First-principles data

formula, space group, functional, average C Bader charge [e], average H Bader charge [e], average O Bader charge [e], average N Bader charge [e], average Cl Bader charge [e]
C10H10Cl2N2O2, "P21, monoclinic", r2SCAN+rVV10, 0.34, 0.10, -1.19, -0.75, -0.25